Crystal	Symmetry	Method	Net magnetic moment [μB per atom]
BaTlBi	F-43m, no. 216	r2SCAN+rVV10	0.00
Ca2MoO5	C2	HSE06	0.00
ScTa2C3	Immm	r2SCAN	0.00
MgGa2Si2As4	C2/m, no. 12	r2SCAN+rVV10	0.00
ScGaAs2	Pmc21	r2SCAN	0.00
Ca3NiH	Cmcm, no. 63	r2SCAN	0.00
ZnAlBiTe	R3m, no. 160	r2SCAN+rVV10	0.00
kesterite Ag2ZnSiSe4	-	r2SCAN	0.00